First-principles data

| crystal | symmetry | functional | result |
|---|---|---|---|
| Ag2Al2Te3Se | C2 | r2SCAN+rVV10 | Ag RMS displacement per axis at 0 K 0.054 Å; Al RMS displacement per axis at 0 K 0.055 Å; Te RMS displacement per axis at 0 K 0.042 Å; Se RMS displacement per axis at 0 K 0.046 Å |
| ε-VO(PO4) | Cc | r2SCAN | V RMS displacement per axis at 0 K 0.039 Å; P RMS displacement per axis at 0 K 0.040 Å; O RMS displacement per axis at 0 K 0.059 Å |